Computed values

cubic BaMoO3
functional: HSEsol
lowest zone-centre optic mode frequency (negative when imaginary): 149.1 1/cm

ordered MgSe0.5Te0.5 (I-42d), at 4.5 gigapascals
functional: PBEsol
lowest zone-centre optic mode frequency (negative when imaginary): 40.46 1/cm
average lattice thermal conductivity at 300 K: 2.443 W/(m K)
κ_lat ⊥ c at 300 K: 2.489 W/(m K)
c-axis κ_lat at 300 K: 2.352 W/(m K)
orientation-averaged phonon thermal conductivity at 300 K for isotopically pure material: 2.482 W/(m K)

Mo2RhAl9 (P312)
functional: PET-MAD-S 1.6 (machine-learned potential)
lowest zone-centre optic mode frequency (negative when imaginary): 110.7 1/cm

c-BN, uniaxial strain ∥ [111]: -1.5%
functional: r2SCAN
lowest zone-centre optic mode frequency (negative when imaginary): 1042 1/cm
average lattice thermal conductivity at 300 K: 875.2 W/(m K)
κ_lat ⊥ c at 300 K: 854.9 W/(m K)
c-axis κ_lat at 300 K: 915.9 W/(m K)
orientation-averaged phonon thermal conductivity at 300 K for isotopically pure material: 1936 W/(m K)
lab value: unstrained BN (cubic, F-43m): thermal conductivity 6 W/(cm K) (polycrystal); unstrained BN (zincblende, F-43m): thermal conductivity 7.6 W/(cm K) (298 K), thermal conductivity 740 W/(m K)

AgF2Rb (R-3m)
functional: BEEF-vdW
lowest zone-centre optic mode frequency (negative when imaginary): 63.05 1/cm

Cu2Si (R-3m)
functional: HSE06
lowest zone-centre optic mode frequency (negative when imaginary): 73.41 1/cm

GeSSc2Te3 (R3m), +1% (0001) biaxial strain, out-of-plane dimension fixed
functional: r2SCAN+rVV10
lowest zone-centre optic mode frequency (negative when imaginary): 34.21 1/cm

Ag5Pd (Cmmm), biaxially strained by +2.4% in the (100) plane
functional: EAM (force field)
lowest zone-centre optic mode frequency (negative when imaginary): 76.35 1/cm

IrLiSnZr (F-43m)
functional: PET-MAD-S 1.6 (machine-learned potential)
lowest zone-centre optic mode frequency (negative when imaginary): 135.4 1/cm

β-MoO4Zn
functional: LC-ωPBE
lowest zone-centre optic mode frequency (negative when imaginary): 85.91 1/cm

AsCa2PRb2 (P4mm)
functional: PET-OMat-S (machine-learned potential)
lowest zone-centre optic mode frequency (negative when imaginary): 45.29 1/cm

AuCo2La (R3m)
functional: PBEsol
lowest zone-centre optic mode frequency (negative when imaginary): 78.11 1/cm

Cd2MgTe3 (Cmc21)
functional: r2SCAN
lowest zone-centre optic mode frequency (negative when imaginary): 31.23 1/cm

CaPb2SnTe4 (P2/m), uniaxial strain ∥ [001]: +2.4%
functional: HSE06
lowest zone-centre optic mode frequency (negative when imaginary): -30.33 1/cm

F8HfTh (I-4m2)
functional: CAM-B3LYP+SOC
lowest zone-centre optic mode frequency (negative when imaginary): 64.25 1/cm

BaCu4As2 (Cmmm), -1.2% biaxial strain in the (100) plane
functional: PBEsol
lowest zone-centre optic mode frequency (negative when imaginary): 23.21 1/cm